The (010) surface of Ga2NP in Cm (3.5 Å film) was studied in DFT-r2SCAN, where its CBM depth below vacuum equals 3.12 eV.